According to r²SCAN, hexagonal Rh3 Te4 [P6_3/mmc] has a bandwidth of hyperbolic dispersion of 0.00 eV, a chroma C* of 7, a CIELAB L* of 79, an a* of 2, a CIELAB yellow-blue coordinate b* of 7 and a lowest plasma energy ħω_p over all polarisations of 2.64 eV.
According to r²SCAN, orthorhombic Cd2 Li1 [Immm] has a bandwidth of hyperbolic dispersion of 0.00 eV, a chroma C* of 2, a CIELAB L* of 86, an a* of 1, a CIELAB yellow-blue coordinate b* of -1 and a lowest plasma energy ħω_p over all polarisations of 6.92 eV.
At the r²SCAN level, orthorhombic Pt1 Te8 [Fmmm] shows a bandwidth of hyperbolic dispersion of 0.00 eV, a chroma C* of 2, a CIELAB L* of 87, an a* of 1, a CIELAB yellow-blue coordinate b* of 2 and a lowest plasma energy ħω_p over all polarisations of 1.21 eV.
According to r2SCAN+rVV10, cubic Po1 Te1 [Fm-3m] has a bandwidth of hyperbolic dispersion of 0.00 eV, a chroma C* of 0.0, a CIELAB L* of 99, an a* of 0.00, a CIELAB yellow-blue coordinate b* of 0.0 and a lowest plasma energy ħω_p over all polarisations of 11.03 eV.
According to r²SCAN, Ca5Ni2In [I4/mcm] has a bandwidth of hyperbolic dispersion of 0.00 eV, a chroma C* of 3, a CIELAB L* of 79, an a* of 3, a CIELAB yellow-blue coordinate b* of -1 and a lowest plasma energy ħω_p over all polarisations of 1.74 eV.
At the r²SCAN level, tetragonal ordered Ga0.75Al0.25 [P4_2/mnm] shows a bandwidth of hyperbolic dispersion of 0.00 eV, a chroma C* of 1, a CIELAB L* of 91, an a* of 0.00, a CIELAB yellow-blue coordinate b* of -1 and a lowest plasma energy ħω_p over all polarisations of 4.92 eV.
According to r²SCAN, orthorhombic Ag1 Ga1 Mg1 [Pnma] has a bandwidth of hyperbolic dispersion of 0.00 eV, a chroma C* of 5, a CIELAB L* of 85, an a* of 1, a CIELAB yellow-blue coordinate b* of -5 and a lowest plasma energy ħω_p over all polarisations of 4.85 eV.
According to r2SCAN+rVV10, tetragonal Bi4 Sb4 Se1 Sn1 [I4] has a bandwidth of hyperbolic dispersion of 0.10 eV, a chroma C* of 1, a CIELAB L* of 92, an a* of 0.00, a CIELAB yellow-blue coordinate b* of 0.0 and a planar-surface α_s of 23 %.
At the r²SCAN level, Zr3AlN [Cmcm] shows a bandwidth of hyperbolic dispersion of 0.00 eV, a chroma C* of 4, a CIELAB L* of 75, an a* of -1, a CIELAB yellow-blue coordinate b* of 4 and a lowest plasma energy ħω_p over all polarisations of 1.83 eV.
According to r2SCAN+rVV10, cubic Ba2 Bi1 O1 [Fd-3m] has a bandwidth of hyperbolic dispersion of 0.00 eV, a chroma C* of 7, a CIELAB L* of 44, an a* of 4, a CIELAB yellow-blue coordinate b* of -5 and a lowest plasma energy ħω_p over all polarisations of 1.86 eV.
According to r2SCAN+D4, Sb4As2Te3 [P-3m1] has a bandwidth of hyperbolic dispersion of 0.00 eV, a chroma C* of 2, a CIELAB L* of 92, an a* of -1, a CIELAB yellow-blue coordinate b* of -2 and a planar-surface α_s of 22 %.
According to r²SCAN, L12 Cu3Au has a bandwidth of hyperbolic dispersion of 0.00 eV, a chroma C* of 10, a CIELAB L* of 84, an a* of 0.00, a CIELAB yellow-blue coordinate b* of 10 and a lowest plasma energy ħω_p over all polarisations of 7.59 eV.